Relaxed structures from a DFT study of Ni(acac) adsorbed on Al-terminated NiAl(100)

They can include metastable forms and reference structures, such as a clean host or a free molecule. Learned potentials proposed many of the starting structures, and made any amorphous part.

A slab (Al48C5H7Ni37O2), relaxed in rev-vdW-DF2 with the first 48 atoms held:
99
Lattice="10.3862 0 0 -3.9947 9.5872 0 0 0 27.5" pbc="T T F"
Al 1.997 0.4 6
Al 5.992 1.198 6
Al -0.399 1.997 6
Al 3.595 2.796 6
Al 7.59 3.595 6
Al 1.198 4.394 6
Al 5.193 5.193 6
Al -1.198 5.992 6
Al 2.796 6.791 6
Al 6.791 7.59 6
Al 0.399 8.389 6
Al 4.394 9.188 6
Ni 0 0 7.44
Ni 3.995 0.799 7.44
Ni 7.989 1.598 7.44
Ni 1.598 2.397 7.44
Ni 5.593 3.196 7.44
Ni -0.799 3.995 7.44
Ni 3.196 4.794 7.44
Ni 7.19 5.593 7.44
Ni 0.799 6.392 7.44
Ni 4.794 7.19 7.44
Ni -1.598 7.989 7.44
Ni 2.397 8.788 7.44
Al 1.997 0.4 8.881
Al 5.992 1.198 8.881
Al -0.399 1.997 8.881
Al 3.595 2.796 8.881
Al 7.59 3.595 8.881
Al 1.198 4.394 8.881
Al 5.193 5.193 8.881
Al -1.198 5.992 8.881
Al 2.796 6.791 8.881
Al 6.791 7.59 8.881
Al 0.399 8.389 8.881
Al 4.394 9.188 8.881
Ni 0 0 10.321
Ni 3.995 0.799 10.321
Ni 7.989 1.598 10.321
Ni 1.598 2.397 10.321
Ni 5.593 3.196 10.321
Ni -0.799 3.995 10.321
Ni 3.196 4.794 10.321
Ni 7.19 5.593 10.321
Ni 0.799 6.392 10.321
Ni 4.794 7.19 10.321
Ni -1.598 7.989 10.321
Ni 2.397 8.788 10.321
Al 0.401 8.391 11.738
Al 1.983 0.405 11.772
Al 5.996 1.173 11.758
Al -0.415 2.014 11.759
Al 3.594 2.793 11.774
Al 7.603 3.605 11.761
Al 1.205 4.402 11.764
Al 5.202 5.198 11.777
Al -1.213 6.003 11.754
Al 2.817 6.772 11.771
Al 6.776 7.592 11.78
Al 4.398 9.172 11.766
Ni -0.018 0.047 13.201
Ni 3.986 0.769 13.152
Ni 7.953 1.582 13.209
Ni 1.579 2.442 13.217
Ni 5.625 3.153 13.152
Ni 0.792 6.414 13.153
Ni -0.789 4.055 13.256
Ni 3.202 4.748 13.29
Ni 7.224 5.614 13.275
Ni 4.771 7.151 13.328
Ni -1.589 8 13.271
Ni 2.416 8.744 13.259
Al 1.946 0.467 14.639
Al -0.439 2.023 14.582
Al 7.59 3.578 14.592
Al 5.239 5.114 14.596
Al 6.781 7.635 14.596
Al 0.447 8.382 14.582
Al 4.4 9.208 14.602
Al 5.979 1.205 14.665
Al 3.637 2.773 14.687
Al 1.19 4.385 14.675
Al -1.169 6.011 14.654
Al 2.796 6.752 14.677
Ni 3.935 0.797 15.896
O 2.193 6.456 16.308
O 0.187 8.352 16.432
C 1.216 5.424 16.473
C -0.184 6.008 16.733
C -0.485 7.357 16.992
H -0.824 5.318 17.297
H -2.218 8.544 17.417
H 2.599 4.121 17.514
C 1.612 4.577 17.685
H 0.889 3.766 17.865
C -1.597 7.769 17.899
H -2.221 6.922 18.208
H 1.676 5.208 18.59
H -1.152 8.228 18.799

A slab (Al48C5H7Ni37O2), relaxed in rev-vdW-DF2 with the first 48 atoms held:
99
Lattice="10.3862 0 0 -3.9947 9.5872 0 0 0 27.5" pbc="T T F"
Al 1.997 0.4 6
Al 5.992 1.198 6
Al -0.399 1.997 6
Al 3.595 2.796 6
Al 7.59 3.595 6
Al 1.198 4.394 6
Al 5.193 5.193 6
Al -1.198 5.992 6
Al 2.796 6.791 6
Al 6.791 7.59 6
Al 0.399 8.389 6
Al 4.394 9.188 6
Ni 0 0 7.44
Ni 3.995 0.799 7.44
Ni 7.989 1.598 7.44
Ni 1.598 2.397 7.44
Ni 5.593 3.196 7.44
Ni -0.799 3.995 7.44
Ni 3.196 4.794 7.44
Ni 7.19 5.593 7.44
Ni 0.799 6.392 7.44
Ni 4.794 7.19 7.44
Ni -1.598 7.989 7.44
Ni 2.397 8.788 7.44
Al 1.997 0.4 8.881
Al 5.992 1.198 8.881
Al -0.399 1.997 8.881
Al 3.595 2.796 8.881
Al 7.59 3.595 8.881
Al 1.198 4.394 8.881
Al 5.193 5.193 8.881
Al -1.198 5.992 8.881
Al 2.796 6.791 8.881
Al 6.791 7.59 8.881
Al 0.399 8.389 8.881
Al 4.394 9.188 8.881
Ni 0 0 10.321
Ni 3.995 0.799 10.321
Ni 7.989 1.598 10.321
Ni 1.598 2.397 10.321
Ni 5.593 3.196 10.321
Ni -0.799 3.995 10.321
Ni 3.196 4.794 10.321
Ni 7.19 5.593 10.321
Ni 0.799 6.392 10.321
Ni 4.794 7.19 10.321
Ni -1.598 7.989 10.321
Ni 2.397 8.788 10.321
Al 3.576 2.753 11.737
Al 5.22 5.211 11.688
Al 1.989 0.423 11.764
Al 6.017 1.167 11.795
Al -0.405 2.013 11.825
Al 7.637 3.556 11.807
Al 1.161 4.387 11.78
Al -1.169 5.981 11.777
Al 2.769 6.815 11.763
Al 6.781 7.594 11.752
Al 0.405 8.403 11.786
Al 4.367 9.223 11.819
Ni 5.552 3.211 13.037
Ni 3.234 4.762 13.014
Ni 4.743 7.183 13.125
Ni 7.236 5.582 13.168
Ni -1.644 8.017 13.164
Ni 6.389 9.567 13.19
Ni 3.985 0.821 13.277
Ni 1.671 2.465 13.325
Ni 0.837 6.408 13.254
Ni 2.389 8.761 13.402
Ni 7.997 1.559 13.502
Ni -0.819 3.986 13.45
Al 5.236 5.187 14.434
Al 1.982 0.395 14.602
Al 1.258 4.439 14.633
Al -1.213 6.056 14.619
Al 6.817 7.58 14.628
Al 0.323 8.373 14.626
Al 5.959 1.214 14.661
Al -0.323 1.943 14.669
Al 7.456 3.652 14.733
Al 2.819 6.666 14.731
Al 3.696 2.785 14.812
Al 4.468 9.073 14.803
O 2.375 5.197 15.924
Ni 4.923 6.975 15.868
O 5.246 2.292 15.981
C 5.945 3.561 16.342
C 3.396 4.148 16.341
C 4.827 4.712 16.404
H 5.008 5.296 17.339
H 7.347 2.535 17.649
H 1.863 3.215 17.578
C 6.621 3.363 17.688
C 2.891 3.605 17.664
H 3.536 2.78 18.002
H 7.164 4.28 17.968
H 2.895 4.393 18.44
H 5.884 3.141 18.48

A slab (Al48C5H7Ni37O2), relaxed in rev-vdW-DF2 with the first 48 atoms held:
99
Lattice="10.3862 0 0 -3.9947 9.5872 0 0 0 27.5" pbc="T T F"
Al 1.997 0.4 6
Al 5.992 1.198 6
Al -0.399 1.997 6
Al 3.595 2.796 6
Al 7.59 3.595 6
Al 1.198 4.394 6
Al 5.193 5.193 6
Al -1.198 5.992 6
Al 2.796 6.791 6
Al 6.791 7.59 6
Al 0.399 8.389 6
Al 4.394 9.188 6
Ni 0 0 7.44
Ni 3.995 0.799 7.44
Ni 7.989 1.598 7.44
Ni 1.598 2.397 7.44
Ni 5.593 3.196 7.44
Ni -0.799 3.995 7.44
Ni 3.196 4.794 7.44
Ni 7.19 5.593 7.44
Ni 0.799 6.392 7.44
Ni 4.794 7.19 7.44
Ni -1.598 7.989 7.44
Ni 2.397 8.788 7.44
Al 1.997 0.4 8.881
Al 5.992 1.198 8.881
Al -0.399 1.997 8.881
Al 3.595 2.796 8.881
Al 7.59 3.595 8.881
Al 1.198 4.394 8.881
Al 5.193 5.193 8.881
Al -1.198 5.992 8.881
Al 2.796 6.791 8.881
Al 6.791 7.59 8.881
Al 0.399 8.389 8.881
Al 4.394 9.188 8.881
Ni 0 0 10.321
Ni 3.995 0.799 10.321
Ni 7.989 1.598 10.321
Ni 1.598 2.397 10.321
Ni 5.593 3.196 10.321
Ni -0.799 3.995 10.321
Ni 3.196 4.794 10.321
Ni 7.19 5.593 10.321
Ni 0.799 6.392 10.321
Ni 4.794 7.19 10.321
Ni -1.598 7.989 10.321
Ni 2.397 8.788 10.321
Al 3.584 2.793 11.743
Al 5.215 5.179 11.743
Al 2.008 0.42 11.762
Al 5.995 1.194 11.789
Al -0.401 1.996 11.754
Al 7.567 3.572 11.774
Al 1.176 4.42 11.76
Al -1.194 5.997 11.779
Al 2.786 6.793 11.767
Al 6.79 7.581 11.761
Al 0.407 8.423 11.793
Al 4.416 9.164 11.761
Ni 3.233 4.777 13.094
Ni 0.067 0 13.213
Ni 3.984 0.901 13.22
Ni 8.019 1.523 13.199
Ni 1.59 2.438 13.226
Ni 7.178 5.561 13.237
Ni -1.608 8.044 13.175
Ni 5.466 3.18 13.321
Ni -0.862 3.972 13.255
Ni 0.805 6.493 13.33
Ni 4.795 7.117 13.254
Ni 2.448 8.749 13.252
Al 1.079 4.456 14.536
Al 6.062 1.15 14.637
Al -0.4 1.965 14.59
Al 7.562 3.528 14.579
Al 5.227 5.186 14.639
Al -1.25 6.042 14.6
Al 6.816 7.595 14.591
Al 4.465 9.141 14.598
Al 2.015 0.422 14.697
Al 2.823 6.759 14.684
Al 0.364 8.443 14.693
Al 3.346 2.974 14.856
Ni 4.085 0.832 15.897
O 2.215 4.271 15.94
C 2.918 5.505 16.373
O 4.175 2.764 16.579
C 4.372 5.125 16.688
C 4.752 3.819 17.093
H 4.896 5.919 17.234
H 1.166 6.26 17.404
H 6.556 2.8 17.618
C 2.214 6.005 17.628
C 5.872 3.555 18.042
H 2.706 6.916 18.005
H 6.427 4.468 18.29
H 2.226 5.238 18.423
H 5.453 3.129 18.97

A slab (Al48C5H7Ni37O2), relaxed in rev-vdW-DF2 with the first 48 atoms held:
99
Lattice="10.3862 0 0 -3.9947 9.5872 0 0 0 27.5" pbc="T T F"
Al 1.997 0.4 6
Al 5.992 1.198 6
Al -0.399 1.997 6
Al 3.595 2.796 6
Al 7.59 3.595 6
Al 1.198 4.394 6
Al 5.193 5.193 6
Al -1.198 5.992 6
Al 2.796 6.791 6
Al 6.791 7.59 6
Al 0.399 8.389 6
Al 4.394 9.188 6
Ni 0 0 7.44
Ni 3.995 0.799 7.44
Ni 7.989 1.598 7.44
Ni 1.598 2.397 7.44
Ni 5.593 3.196 7.44
Ni -0.799 3.995 7.44
Ni 3.196 4.794 7.44
Ni 7.19 5.593 7.44
Ni 0.799 6.392 7.44
Ni 4.794 7.19 7.44
Ni -1.598 7.989 7.44
Ni 2.397 8.788 7.44
Al 1.997 0.4 8.881
Al 5.992 1.198 8.881
Al -0.399 1.997 8.881
Al 3.595 2.796 8.881
Al 7.59 3.595 8.881
Al 1.198 4.394 8.881
Al 5.193 5.193 8.881
Al -1.198 5.992 8.881
Al 2.796 6.791 8.881
Al 6.791 7.59 8.881
Al 0.399 8.389 8.881
Al 4.394 9.188 8.881
Ni 0 0 10.321
Ni 3.995 0.799 10.321
Ni 7.989 1.598 10.321
Ni 1.598 2.397 10.321
Ni 5.593 3.196 10.321
Ni -0.799 3.995 10.321
Ni 3.196 4.794 10.321
Ni 7.19 5.593 10.321
Ni 0.799 6.392 10.321
Ni 4.794 7.19 10.321
Ni -1.598 7.989 10.321
Ni 2.397 8.788 10.321
Al 3.58 2.772 11.746
Al 5.208 5.21 11.744
Al 2.004 0.418 11.753
Al 5.973 1.177 11.755
Al -0.404 2.008 11.787
Al 7.599 3.615 11.756
Al 1.188 4.387 11.775
Al -1.188 5.977 11.777
Al 2.794 6.802 11.774
Al 6.785 7.589 11.755
Al 0.424 8.385 11.768
Al 4.384 9.184 11.795
Ni 7.934 1.618 13.146
Ni 5.572 3.209 13.137
Ni 3.234 4.768 13.138
Ni -1.588 8.006 13.128
Ni 4.81 7.195 13.238
Ni -3.962 9.586 13.201
Ni 3.995 0.759 13.29
Ni 1.582 2.385 13.282
Ni -0.81 3.997 13.327
Ni 7.21 5.621 13.264
Ni 0.792 6.392 13.266
Ni 2.389 8.78 13.361
Al 2.068 0.413 14.645
Al 5.987 1.259 14.596
Al 3.619 2.823 14.564
Al 7.525 3.583 14.591
Al 1.25 4.391 14.607
Al 5.196 5.179 14.586
Al 2.837 6.716 14.601
Al 6.835 7.566 14.637
Al -0.499 1.993 14.652
Al -1.211 5.989 14.687
Al 0.393 8.353 14.675
Al 4.348 9.203 14.699
Ni 6.351 9.558 15.836
O -0.274 8.081 16.294
O 1.911 0.481 16.519
C -1.275 7.078 16.451
C -2.713 7.754 16.698
C -2.692 9.108 17.233
H 7.069 7.095 17.337
H 0.04 5.804 17.601
C -0.948 6.279 17.715
H -1.691 5.487 17.895
H -0.904 6.939 18.601
C -2.996 9.45 18.657
H 0.688 0.912 18.751
H 6.614 8.789 19.063
H -2.078 9.307 19.258

A slab (Al48C5H7Ni37O2), relaxed in rev-vdW-DF2 with the first 48 atoms held:
99
Lattice="10.3862 0 0 -3.9947 9.5872 0 0 0 27.5" pbc="T T F"
Al 1.997 0.4 6
Al 5.992 1.198 6
Al -0.399 1.997 6
Al 3.595 2.796 6
Al 7.59 3.595 6
Al 1.198 4.394 6
Al 5.193 5.193 6
Al -1.198 5.992 6
Al 2.796 6.791 6
Al 6.791 7.59 6
Al 0.399 8.389 6
Al 4.394 9.188 6
Ni 0 0 7.44
Ni 3.995 0.799 7.44
Ni 7.989 1.598 7.44
Ni 1.598 2.397 7.44
Ni 5.593 3.196 7.44
Ni -0.799 3.995 7.44
Ni 3.196 4.794 7.44
Ni 7.19 5.593 7.44
Ni 0.799 6.392 7.44
Ni 4.794 7.19 7.44
Ni -1.598 7.989 7.44
Ni 2.397 8.788 7.44
Al 1.997 0.4 8.881
Al 5.992 1.198 8.881
Al -0.399 1.997 8.881
Al 3.595 2.796 8.881
Al 7.59 3.595 8.881
Al 1.198 4.394 8.881
Al 5.193 5.193 8.881
Al -1.198 5.992 8.881
Al 2.796 6.791 8.881
Al 6.791 7.59 8.881
Al 0.399 8.389 8.881
Al 4.394 9.188 8.881
Ni 0 0 10.321
Ni 3.995 0.799 10.321
Ni 7.989 1.598 10.321
Ni 1.598 2.397 10.321
Ni 5.593 3.196 10.321
Ni -0.799 3.995 10.321
Ni 3.196 4.794 10.321
Ni 7.19 5.593 10.321
Ni 0.799 6.392 10.321
Ni 4.794 7.19 10.321
Ni -1.598 7.989 10.321
Ni 2.397 8.788 10.321
Al 7.594 3.612 11.743
Al -1.214 5.991 11.739
Al 4.374 9.184 11.747
Al 2.008 0.418 11.807
Al 5.966 1.177 11.759
Al -0.388 2.025 11.761
Al 3.581 2.756 11.795
Al 1.21 4.364 11.783
Al 5.172 5.194 11.773
Al 2.82 6.779 11.76
Al 6.814 7.61 11.79
Al 0.417 8.408 11.757
Ni 7.958 1.629 13.136
Ni 0.785 6.393 13.075
Ni 10.332 0.052 13.152
Ni 5.612 3.168 13.164
Ni 7.176 5.6 13.195
Ni -1.495 7.994 13.211
Ni -0.793 4.037 13.269
Ni 3.165 4.716 13.312
Ni 4.855 7.239 13.281
Ni 2.374 8.757 13.269
Ni 4.015 0.679 13.383
Ni 1.565 2.397 13.391
Al 2.901 6.733 14.53
Al 6.042 1.22 14.603
Al -0.488 2.006 14.615
Al 3.647 2.735 14.621
Al 7.573 3.598 14.591
Al 5.229 5.144 14.599
Al -1.217 5.975 14.586
Al 4.386 9.258 14.581
Al 1.892 0.362 14.663
Al 1.152 4.45 14.714
Al 6.751 7.608 14.693
Al 0.685 8.295 14.968
Ni -1.616 7.906 15.8
O 1.786 6.937 15.948
C 1.024 5.75 16.39
C -0.401 6.266 16.756
O 0.078 8.633 16.768
H -0.958 5.502 17.315
H 2.74 4.914 17.422
C -0.517 7.585 17.378
C 1.707 5.223 17.648
H 1.169 4.343 18.035
H 1.744 5.994 18.439
C -1.042 7.828 18.756
H -1.469 8.837 18.833
H -1.801 7.081 19.021
H -0.214 7.747 19.484
